Within mBEEF, the (001) surface of monoclinic BiGaO3 (space group P2_1/c, monoclinic) (15.1-Å-thick slab) is found to have an ionization energy of 6.1 eV.
Within HSE06, Bi_Se in rhombohedral LaAgSeTe (space group R-3m, rhombohedral) (1 in every 8 substituted) is found to have a calculated widest gap near the Fermi level of 0.733 eV, a calculated gap between filled and empty levels of 0.557 eV, a net spin moment of the cell of 1 μB and a largest spin moment on one atom of 0.319 μB.
Neutral O_i in tetragonal lithium strontium orthosilicate (space group I-42m, tetragonal) (supercell of 32 atoms) was studied in DD-r2SCANH, where its calculated widest gap near the Fermi level equals 8.763 eV and its calculated gap between filled and empty levels equals 8.763 eV.
Within r2SCAN+SOC, tetragonal HfPt6Al (space group P4/mmm, tetragonal) is found to have a volume of 15 Å³ per atom.